DFT results

1. β-Si3N4(0001) with surface group densities of 6.0 nm⁻² for NH2 and 6.0 nm⁻² for NH, etch step (*N)2(*NH)SnF + HF(g) → (*N)2SnF2···*NH2 (HF adding across the Sn-N back bond (to *NH); Sn in place of the reacting Si atom), in-plane cell area of 1.50 nm²: HSE06-D3(BJ)//r²SCAN+rVV10 theoretical electronic gap of the starting thin slab model, counting surface states 4.31 eV, pre-reaction highest occupied energy level of the slab with respect to vacuum -5.14 eV, slab conduction band minimum (CBM) including surface states, relative to vacuum, before reaction -0.82 eV, theoretical energy gap E_g of the thin slab with its surface states after reaction, before product desorption 4.42 eV
2. O vacancy with added NH near the a-Al2O3/a-InGaZnO4 interface, 0.7 Å deep in a-InGaZnO4, measured from interface 2: hybrid DFT (HSE06) (remark: one site in one model; a metastable level; the glass itself may hold the carrier; the passivant doesn't stay bonded at the defect; includes a wider rearrangement of the stack; an unsure charge correction; this method missed its lab check) defect level (+4/+3) above E_V of a-InGaZnO4 0.56 eV, defect level (+3/+2) above E_V of a-InGaZnO4 0.55 eV
3. dissociation step *COOH → *CO + *OH on the (100) facet of CoSi terminated by both Co and Si: r²SCAN+rVV10//rev-vdW-DF2 (remark: not checked against measurements; the energy of spin polarization is rev-vdW-DF2's; the slab's lower magnetic state isn't used) reaction energy for separately adsorbed reactants and products -1.24 eV
4. bare Ru(0001) surface, RuO4 adsorbed on a full inhibitor layer of butylphosphonic acid (bound by BuPO3H2 → PC4H10O3* + ½ H2; 5.7 per nm²), less one molecule per cell,, supercell area 1.57 nm², p_gas = 10 Pa: transition-state theory on r²SCAN+rVV10 (remark: not checked against measurements; it binds more strongly between the inhibitors; the adsorbed precursor is ionized, so this holds only at about one per cell; the reference layer relaxed to a lower form; with estimated vibrations) log10 of the fractional coverage of physisorbed or chemisorbed intact molecules in equilibrium with the gas at 250 °C, not counting reactions 0.0